Calculated properties

Within r2SCAN meta-GGA, MnZr₂Sc (I4/mmm, No. 139) is found to have a field gradient Vzz (Sc) of 0.63 ×10²¹ V/m², a field gradient's asymmetry (Sc) of 0.00, a quadrupole coupling size (Sc) of 3.36 MHz, a highest NQR line (Sc) of 0.720 MHz, a field gradient Vzz (Zr) of 0.09 ×10²¹ V/m² and a field gradient's asymmetry (Zr) of 0.00.
Within r2SCAN meta-GGA, Ga₂IrCa₂ (C2/c, No. 15) is found to have a field gradient Vzz (Ca) of -0.86 ×10²¹ V/m², a field gradient's asymmetry (Ca) of 0.74, a quadrupole coupling size (Ca) of 0.850 MHz, a highest NQR line (Ca) of 0.172 MHz, a field gradient Vzz (Ga) of -10.9 ×10²¹ V/m² and a field gradient's asymmetry (Ga) of 0.59.
Within r2SCAN meta-GGA, α-CuAgPO₄ is found to have a field gradient Vzz (P) of -2.18 ×10²¹ V/m² and a field gradient's asymmetry (P) of 0.89.
RbNaMnCl4 (P21/m) was studied in r2SCAN+U+rVV10, where its field gradient Vzz (Rb) equals -3.28 ×10²¹ V/m², its field gradient's asymmetry (Rb) equals 0.14, its quadrupole coupling size (Rb) equals 10.6 MHz, its highest NQR line (Rb) equals 5.31 MHz, its field gradient Vzz (Na) equals -0.60 ×10²¹ V/m² and its field gradient's asymmetry (Na) equals 0.17.
CoMnTiHf (P4mm, No. 99) was studied in r2SCAN meta-GGA, where its field gradient Vzz (Co) equals -2.55 ×10²¹ V/m², its field gradient's asymmetry (Co) equals 0.00, its quadrupole coupling size (Co) equals 25.9 MHz and its highest NQR line (Co) equals 5.55 MHz.
Within r2SCAN meta-GGA, In₃Y₂Si (Pmm2, No. 25) is found to have a field gradient Vzz (Si) of -3.42 ×10²¹ V/m² and a field gradient's asymmetry (Si) of 0.50.
Within r2SCAN+rVV10, P₄N₄Cl₈ (P4₂/n, No. 86) is found to have a field gradient Vzz (P) of -5.65 ×10²¹ V/m², a field gradient's asymmetry (P) of 0.88, a field gradient Vzz (N) of 6.25 ×10²¹ V/m², a field gradient's asymmetry (N) of 0.31, a quadrupole coupling size (N) of 3.09 MHz and a highest NQR line (N) of 2.56 MHz.
Within r2SCAN meta-GGA, Sc3Ru2PdSn3 (P-62m) is found to have a field gradient Vzz (Sn) of 16.5 ×10²¹ V/m² and a field gradient's asymmetry (Sn) of 0.76.
NpBeBaS₄ (P2₁/m, No. 11) was studied in r2SCAN meta-GGA, where its field gradient Vzz (Ba) equals -6.84 ×10²¹ V/m², its field gradient's asymmetry (Ba) equals 0.87, its quadrupole coupling size (Ba) equals 39.0 MHz, its highest NQR line (Ba) equals 21.8 MHz, its field gradient Vzz (Be) equals -0.025 ×10²¹ V/m² and its field gradient's asymmetry (Be) equals 0.59.
Y₄SbTe₂Se (P2/m, No. 10) was studied in r2SCAN+rVV10, where its field gradient Vzz (Sb) equals -1.05 ×10²¹ V/m², its field gradient's asymmetry (Sb) equals 0.73, its quadrupole coupling size (Sb) equals 13.7 MHz, its highest NQR line (Sb) equals 3.79 MHz, its field gradient Vzz (Se) equals -1.63 ×10²¹ V/m² and its field gradient's asymmetry (Se) equals 0.16.
HfCu₃Te₄ (P-43m, No. 215) was studied in r2SCAN+rVV10, where its field gradient Vzz (Cu) equals -0.81 ×10²¹ V/m², its field gradient's asymmetry (Cu) equals 0.00, its quadrupole coupling size (Cu) equals 4.32 MHz, its highest NQR line (Cu) equals 2.16 MHz, its field gradient Vzz (Hf) equals 0.00 ×10²¹ V/m² and its field gradient Vzz (Te) equals -20.1 ×10²¹ V/m².
Within r2SCAN meta-GGA, CsTc2F11 (Ibam) is found to have a field gradient Vzz (Cs) of 4.86 ×10²¹ V/m², a field gradient's asymmetry (Cs) of 0.60, a quadrupole coupling size (Cs) of 0.403 MHz, a highest NQR line (Cs) of 0.083 MHz, a field gradient Vzz (Tc) of -7.33 ×10²¹ V/m² and a field gradient's asymmetry (Tc) of 0.02.
Within r2SCAN meta-GGA, Sn₃PdLa (Cmmm, No. 65) is found to have a field gradient Vzz (La) of -2.44 ×10²¹ V/m², a field gradient's asymmetry (La) of 0.73, a quadrupole coupling size (La) of 12.2 MHz, a highest NQR line (La) of 2.46 MHz, a field gradient Vzz (Pd) of -3.43 ×10²¹ V/m² and a field gradient's asymmetry (Pd) of 0.20.
MgBaGeSe₄ (P2₁/m, No. 11) was studied in r2SCAN+rVV10, where its field gradient Vzz (Ba) equals -5.49 ×10²¹ V/m², its field gradient's asymmetry (Ba) equals 0.74, its quadrupole coupling size (Ba) equals 31.3 MHz, its highest NQR line (Ba) equals 17.0 MHz, its field gradient Vzz (Mg) equals -2.00 ×10²¹ V/m² and its field gradient's asymmetry (Mg) equals 0.22.
Sr₆InCrB₆O₁₈ (R-3, No. 148) was studied in r2SCAN+U, where its field gradient Vzz (B) equals 2.72 ×10²¹ V/m², its field gradient's asymmetry (B) equals 0.19, its quadrupole coupling size (B) equals 2.67 MHz and its highest NQR line (B) equals 1.34 MHz.
NpAgCsSe₃ (Cmcm, No. 63) was studied in r2SCAN+rVV10, where its field gradient Vzz (Cs) equals 5.88 ×10²¹ V/m², its field gradient's asymmetry (Cs) equals 0.15, its quadrupole coupling size (Cs) equals 0.488 MHz, its highest NQR line (Cs) equals 0.104 MHz, its field gradient Vzz (Ag) equals -2.78 ×10²¹ V/m² and its field gradient's asymmetry (Ag) equals 0.55.
Within r2SCAN meta-GGA, AgMnSrP (P4/nmm, No. 129) is found to have a field gradient Vzz (Sr) of -4.62 ×10²¹ V/m², a field gradient's asymmetry (Sr) of 0.00, a quadrupole coupling size (Sr) of 34.1 MHz, a highest NQR line (Sr) of 5.68 MHz, a field gradient Vzz (Mn) of 1.80 ×10²¹ V/m² and a field gradient's asymmetry (Mn) of 0.00.
Within r2SCAN+rVV10, In₂(C₂O₄)(SeO₃)₂·4H₂O (P-1, No. 2) is found to have a field gradient Vzz (In) of -5.12 ×10²¹ V/m², a field gradient's asymmetry (In) of 0.59, a quadrupole coupling size (In) of 95.5 MHz, a highest NQR line (In) of 15.5 MHz, a field gradient Vzz (C) of 3.85 ×10²¹ V/m² and a field gradient's asymmetry (C) of 0.31.
V₄NiS₈ (C2/m, No. 12) was studied in r2SCAN meta-GGA, where its field gradient Vzz (Ni) equals 0.92 ×10²¹ V/m², its field gradient's asymmetry (Ni) equals 0.67, its quadrupole coupling size (Ni) equals 3.62 MHz and its highest NQR line (Ni) equals 1.94 MHz.
RbCe(SO₄)₂·H₂O (P2₁/c, No. 14) was studied in r2SCAN+U, where its field gradient Vzz (Rb) equals -4.30 ×10²¹ V/m², its field gradient's asymmetry (Rb) equals 0.41, its quadrupole coupling size (Rb) equals 13.9 MHz and its highest NQR line (Rb) equals 7.13 MHz.
Within r2SCAN meta-GGA, MoW₆Ta₃ (P2₁/m, No. 11) is found to have a field gradient Vzz (Mo) of -2.08 ×10²¹ V/m², a field gradient's asymmetry (Mo) of 0.06, a quadrupole coupling size (Mo) of 1.10 MHz and a highest NQR line (Mo) of 0.331 MHz.
Within r2SCAN meta-GGA, BaIrInSn (R3m) is found to have a field gradient Vzz (Ba) of -10.1 ×10²¹ V/m², a field gradient's asymmetry (Ba) of 0.00, a quadrupole coupling size (Ba) of 57.9 MHz, a highest NQR line (Ba) of 29.0 MHz, a field gradient Vzz (In) of 9.91 ×10²¹ V/m² and a field gradient's asymmetry (In) of 0.00.
MnTl₂GeSe₄ (I-42m, No. 121) was studied in r2SCAN+rVV10, where its field gradient Vzz (Tl) equals -5.40 ×10²¹ V/m², its field gradient's asymmetry (Tl) equals 0.10, its field gradient Vzz (Mn) equals -2.73 ×10²¹ V/m², its field gradient's asymmetry (Mn) equals 0.00, its quadrupole coupling size (Mn) equals 21.8 MHz and its highest NQR line (Mn) equals 6.53 MHz.
PbSF (Cmce, No. 64) was studied in r2SCAN+rVV10, where its field gradient Vzz (F) equals -0.35 ×10²¹ V/m² and its field gradient's asymmetry (F) equals 0.08.